formula	system	functional	remark	lower limit of log10 of the uptake rate on Cu(111) over that on SiOCH (250 °C)	lower limit of log10 of the uptake rate on Cu(111) over that on SiOCH (350 °C)
Cu(111) (bare) versus SiOCH, represented by methylated amorphous SiO2 with 2.8 Si–CH3 and 1.4 OH per nm²	initial uptake of (cyclopentadienyl)trimethoxohafnium with no inhibitor, 10 Pa precursor partial pressure	transition-state theory on r2SCAN+rVV10 (no better than guessing on published processes)	this method missed its lab check on sticking probabilities; first steps on ideal surfaces, not a film's selectivity; one patch of a glass that a learned potential made; the limits are for a further step that takes 1 s or no time; the slab may have a lower form; this approach missed its lab check on selectivity	-1.9	-2.6